Computed values

[r2SCAN] Fe6Sn6Zr (10-11) surface in P6/mmm: work function = 4.39 eV